- tetragonal La₃PbN₂ (space group I4/mmm, No. 139), on the lattice of La3SnN2: mBEEF computed band gap 0.00 eV
- 4H-ZnS (space group P63mc), +5.4% shear strain between [0001] and [1-100]: PBE0 computed band gap 3.84 eV [observed: unstrained ZnS (4H, P63mc): band gap = 3.85 eV]